Task: estimate the r²SCAN+U and HSE06 result for monoclinic AlMoO3 (No. 11).
Answer: ε(0) 8.2

Task: estimate the r²SCAN + SOC result for conduction-band electrons in orthorhombic Mg2SiO4 (No. 36).
Answer: thermoelectric power (TEP) at 300 K with doping of 1e+18 per cubic centimetre -373 μV/K, thermoelectric power (TEP) at 300 K with doping of 1e+19 per cubic centimetre -185 μV/K and thermoelectric power (TEP) at 300 K with doping of 1e+20 per cubic centimetre -54 μV/K

Q: What does r²SCAN give for hexagonal AgCuSc2O4 (No. 187)?
A: The root-mean-square displacement of oxygen along the c axis at 298 K is 0.073 Å and the r.m.s. amplitude of thermal vibration of O transverse to the c-axis at T = 298 K is 0.080 Å.

Task: estimate the r²SCAN result for monoclinic Ca3Al2P4 (No. 15).
Answer: pressure derivative of the highest mode frequency 8.4 cm-1/GPa, mode Grüneisen parameter of the highest-frequency phonon 1.18, lowest Grüneisen parameter among modes from 50 cm-1 upward 0.5 and bulk modulus 61 GPa